MgSn5O6 [No. 8], +1.6% uniaxial strain parallel to [010] by CHGNet 0.3.0 (machine-learned potential) → energy difference ΔE with respect to the unstrained lattice 1.375 meV atom⁻¹, stress along the uniaxial loading direction (positive for tension) 1.380 GPa
Ba2InVO6 [No. 123] by r²SCAN → density 6.532 g/cm³, nearest-neighbor distance averaged over all atoms 2.132 angstrom, a-axis lattice constant 4.079 angstrom, length of lattice vector c 8.198 angstrom, V-site bond length averaged over the 6 nearest neighbours 1.954 angstrom
SnGe2S3 [I4/mmm] by PBEsol → density 4.808 g/cm³, nearest-neighbor distance averaged over all atoms 2.616 angstrom, a-axis lattice constant 3.884 angstrom, length of lattice vector c 16.49 angstrom, S-site bond length averaged over the 6 nearest neighbours 2.747 angstrom
NaLaZr2O6 [P4/mmm] by PBEsol → shear modulus (VRH average) 77.58 GPa, Young's modulus (Voigt–Reuss–Hill average) 201.7 GPa, elastic modulus C11 311.9 GPa, elastic modulus C12 65.53 GPa, elastic modulus C13 105.7 GPa